Calculated properties

compound; space group; theory; result
Cu3Sc2AlO6 (copper scandium aluminum oxide); No. 12; the study of doping limits (r2SCAN, against HSE06's band edges); "EF − EV at the p-type doping limit -0.80 eV; n-type pinning energy below the CBM 2.18 eV"
Na8SnO6 (sodium tin oxide); No. 148; DFT (r2SCAN); volume per atom 12.6 A^3/atom